Tersoff (force field) run on 3C-SiC (F-43m), +2% biaxial strain in the (001) plane finished: energy relative to the unstrained cell = 10.52 meV/atom, mean in-plane stress, positive in tension = 7.968 GPa